First-principles data

| formula | symmetry | case | method | remark | Seebeck coefficient at 300 K and a carrier concentration of 1e+18 cm⁻³ [μV/K] | Seebeck coefficient at 300 K and a carrier concentration of 1e+19 cm⁻³ [μV/K] | Seebeck coefficient at 300 K and a carrier concentration of 1e+20 cm⁻³ [μV/K] | Seebeck coefficient at 300 K and a carrier concentration of 1e+21 cm⁻³ [μV/K] |
|---|---|---|---|---|---|---|---|---|
| CuPt-ordered InGaP2 | R3m | free holes | HSE06+SOC | - | 452 | 268 | 122 | 43 |
| Y2GeNbN5 | Cmc21 | free holes | r2SCAN+SOC | The undoped crystal's own electrons and holes change the coefficient by 10 μV/K or more up to 10¹⁸ per cm³ at 600 K and up to 10¹⁹ at 900 K, and the second set's often at heavier doping and lower temperature too. Those values, of which some even have their sign reversed, hang on the gap, and on giving electrons and holes the same relaxation time. r2SCAN usually makes a gap too narrow. HSE06 gives these bands a gap of 1.09 eV | 483 | 288 | 122 | 52 |